According to DFT-r2SCAN, hexagonal BiAu4Ag (No. 191) has a unscreened plasma energy of free electrons of 7.02 eV, a least unscreened plasma energy over polarisations of 6.33 eV, a lowest plasmon of 10.81 eV, a plasmonic quality −ε1/ε2 at 633 nm of 0.71, a sunlight absorbed by an opaque piece of 29 % and a daylight through a 10 nm film of 32 %.

According to DFT-r2SCAN, monoclinic Ti3Te (No. 11) has a magnetic moment of 0.00 μB/atom.